Q: What does r2SCAN meta-GGA give for CoRh5 in P4/mmm (-3% uniaxial strain along [001])?
A: The DOS within ~0.4 eV of EF is 1.223 states/eV per atom and the largest local spin magnetic moment μ_spin is 2.075 Bohr magnetons.

Task: estimate the DFT (PBEsol) result for Al6CrHf in P4/mmm (spins 120° spiral).
Answer: DOS within ~0.4 eV of EF 0.433 states/eV per atom and largest local spin magnetic moment μ_spin 1.398 Bohr magnetons

Task: estimate the DFT (PBEsol) result for Y2LaO4 in Cmcm (on the lattice of LaSc2O4).
Answer: DOS within ~0.4 eV of EF 0.205 states/eV per atom, Voigt–Reuss–Hill shear modulus 85.36 GPa, Young's modulus (Voigt–Reuss–Hill average) 232.3 GPa, polycrystalline Poisson's ratio ν (Hill average) 0.361, longitudinal sound speed in the polycrystalline material 7.352 km/s and vt (polycrystal) 3.430 km/s

Task: estimate the HSE12s result for NbTa4CrB6 in P2/m.
Answer: DOS within ~0.4 eV of EF 0.207 states/eV per atom

Q: What does DFT (PBEsol) give for AuAg7Ca2P4 in Pm (-1.2% biaxial strain in the (001) plane)?
A: The DOS within ~0.4 eV of EF is 0.182 states/eV per atom, the energy difference ΔE with respect to the unstrained lattice is 2.504 meV per atom and the average in-plane stress (tensile positive) is -1.823 GPa.

Q: What does LAK give for Ti3W3Al2C4 in P3m1 (-0.8% uniaxial strain along [0001])?
A: The DOS within ~0.4 eV of EF is 0.362 states/eV per atom.

Q: What does HSE06 hybrid DFT give for CoMnV6 in Cmmm (-0.75% biaxial strain in the (010) plane)?
A: The DOS within ~0.4 eV of EF is 0.628 states/eV per atom, the energy difference ΔE with respect to the unstrained lattice is 2.186 meV per atom and the average in-plane stress (tensile positive) is -3.856 GPa.

Task: estimate the OFR2 result for Sn2Ta in Fddd.
Answer: DOS within ~0.4 eV of EF 0.504 states/eV per atom

Task: estimate the OFR2 result for HfTiTa2Se2Te6 in P1.
Answer: DOS within ~0.4 eV of EF 0.543 states/eV per atom

Q: What does DFT-LDA give for Mn2ScB6 in Immm (spins alternating (010) planes)?
A: The DOS within ~0.4 eV of EF is 0.426 states/eV per atom and the largest local spin magnetic moment μ_spin is 0.786 Bohr magnetons.

Task: estimate the optB86b-vdW result for Al9NiRu2Cu4 in P4mm.
Answer: DOS within ~0.4 eV of EF 0.285 states/eV per atom

Q: What does BLYP give for Sc4CSeS2 in Cmmm?
A: The DOS within ~0.4 eV of EF is 0.348 states/eV per atom.

Task: estimate the r2SCAN meta-GGA result for C4N5Se3 in P-1 (on the lattice of C4N5S3).
Answer: DOS within ~0.4 eV of EF 0.172 states/eV per atom

Q: What does DFT-LDA give for SnPb5S5Te in P3m1?
A: The DOS within ~0.4 eV of EF is 0.071 states/eV per atom.

Q: What does HSE03 give for NbTaSe in I4mm?
A: The DOS within ~0.4 eV of EF is 0.506 states/eV per atom.

Q: What does r2SCAN meta-GGA give for Cu12Zn3Sn in P4/mmm (on the lattice of Ag12Zn3Sn)?
A: The DOS within ~0.4 eV of EF is 0.344 states/eV per atom.

Task: estimate the r2SCAN meta-GGA result for Fe3Cu5 in P2/m (at 16 GPa) (remark: doubtful).
Answer: DOS within ~0.4 eV of EF 0.660 states/eV per atom and largest local spin magnetic moment μ_spin 2.804 Bohr magnetons

Q: What does r2SCAN meta-GGA give for C14 Cr2Ti in P63/mmc (-3% biaxial strain in the (0001) plane, other dimensions held)?
A: The DOS within ~0.4 eV of EF is 0.669 states/eV per atom and the average in-plane stress (tensile positive) is -16.75 GPa.

Q: What does rev-vdW-DF2 give for P4Te3 in R-3m?
A: The DOS within ~0.4 eV of EF is 0.263 states/eV per atom.

Task: estimate the r2SCAN meta-GGA result for ZrInN2 in Fd-3m.
Answer: DOS within ~0.4 eV of EF 0.357 states/eV per atom and ΔE vs. P4/mmm order 47.71 meV per atom

Q: What does vdW-DF2 give for CuNi2RuFe2 in C2 (spins parallel)?
A: The DOS within ~0.4 eV of EF is 1.238 states/eV per atom, the spin polarization P close to the Fermi level is -13.73 % and the largest local spin magnetic moment μ_spin is 2.861 Bohr magnetons.

Task: estimate the HISS result for In2Rh8TiHf5 in P2/m (-1.2% biaxial strain in the (100) plane).
Answer: DOS within ~0.4 eV of EF 0.458 states/eV per atom

Q: What does r2SCAN meta-GGA give for Al6NiTi in C2?
A: The DOS within ~0.4 eV of EF is 0.386 states/eV per atom and the energy relative to the C2/m ordering with 50% unlike pairs is -23.22 meV per atom.

Q: What does EV93 give for SnZr3Se6Te2 in P1 (at 1 GPa)?
A: The DOS within ~0.4 eV of EF is 0.218 states/eV per atom.